Within r²SCAN, P in the symmetric tilt Σ3(111)/[1-10] GB of fcc Rh (most stable interstitial site, one solute atom per 0.75 nm²) (remark: this method missed its lab check) is found to have a segregation energy relative to a substitutional site in bulk Rh (negative = favorable segregation) of 1.02 eV.